Calculated properties

Task: estimate the r²SCAN+rVV10 result for a Zr atom (bonded to 4 Cl, and to 2 F of the surface) of intact adsorbed ZrCl4 on AlN(0001) with 75% F coverage relative to the top-layer Al sites (at a coverage of 1.00/nm²) (remark: the slab has an unscreened polarization field; a bond of the surface opens).
Answer: Zr-Cl bond length (min) 2.30 angstrom, length of the longest zirconium–chlorine bond 2.66 angstrom, closest Zr–F contact distance to the surface 2.13 angstrom, maximum Zr–F bond distance to the substrate 2.14 angstrom and height relative to the topmost heavy atom of the surface before adsorption 1.4 angstrom